gaseous WO2(OtBu)2⁺, doublet, cation of: bis(tert-butoxo)dioxotungsten
functional: ωB97X-D3(BJ)
shortest W-O distance (center to ligand): 1.683 Å
longest W-O distance (center to ligand): 1.874 Å
smallest O-W-O angle: 102 degrees
largest O-W-O angle: 111 degrees